Crystal, Space group, Method, Result, expt.
Ca3Ti2O7, I4/mmm, r²SCAN shifted to the HSE06 gap, refractive index at 589 nm (across c) 2.17; refractive index at 589 nm (along c) 2.21, "Ca3Ti2O7 (Cmc21): refractive index 2.22 (at 589 nm, in the basal plane), refractive index 2.16 (at 589 nm, along c)"
triclinic NiFe₂Ti₃P₆O₂₄, P1, r²SCAN+U shifted to the HSE06 gap, refractive index at 589 nm (at 59° from b) 1.91; refractive index at 589 nm (at 50° from c) 1.91; refractive index at 589 nm (at 33° from a) 1.97, -
monoclinic TiNa₃F₇, Cm, r²SCAN shifted to the HSE06 gap, refractive index at 589 nm (at 26° from a) 1.47; refractive index at 589 nm (along b) 1.49; refractive index at 589 nm (at 59° from c) 1.49, -
triclinic Ga₂MgTeSe₃, P1, r²SCAN+rVV10 shifted to the HSE06 gap, refractive index at 589 nm (at 47° from a) 2.73; refractive index at 589 nm (at 41° from b) 2.75; refractive index at 589 nm (at 19° from c) 2.79, -
Cs4U2V2O13, Pmmn, r²SCAN shifted to the HSE06 gap + spin-orbit coupling, refractive index at 589 nm (along a) 1.92; refractive index at 589 nm (along b) 1.87; refractive index at 589 nm (along c) 1.91, -
triclinic C₁₀H₁₀N₂O₄, P1̄, r²SCAN+rVV10 shifted to the HSE06 gap, refractive index at 589 nm (perpendicular to the bc plane) 1.50; refractive index at 589 nm (along c) 1.83; refractive index at 589 nm (at 14° from b) 2.00, -
monoclinic Ga₂La₄O₉, P2₁/c, r²SCAN shifted to the HSE06 gap, refractive index at 589 nm (at 35° from c) 1.91; refractive index at 589 nm (at 54° from a) 1.92; refractive index at 589 nm (along b) 1.92, -
monoclinic Ca₄BiO₁₃P₃, P2₁/m, r²SCAN shifted to the HSE06 gap, refractive index at 589 nm (along b) 1.77; refractive index at 589 nm (at 28° from a) 1.79; refractive index at 589 nm (at 58° from c) 1.81, -
monoclinic UCs₃Cl₇, Cm, r²SCAN+U shifted to the HSE06 gap, refractive index at 589 nm (at 10° from a) 1.64; refractive index at 589 nm (at 47° from c) 1.65; refractive index at 589 nm (nearly perpendicular to the ac plane) 1.66, -
K2CN4O5, P21/c, r²SCAN shifted to the HSE06 gap, refractive index at 589 nm (along b) 1.55; refractive index at 589 nm (at 3° from a) 1.72; refractive index at 589 nm (nearly perpendicular to the ab plane) 1.92, -
K2Pb(BO3)2, R-3m, r²SCAN shifted to the HSE06 gap, refractive index at 589 nm (across c) 1.85; refractive index at 589 nm (along c) 1.74, -
monoclinic TiSrGeO₅, P2₁/c, r²SCAN shifted to the HSE06 gap, refractive index at 589 nm (perpendicular to the bc plane) 1.95; refractive index at 589 nm (along b) 1.97; refractive index at 589 nm (along c) 2.12, -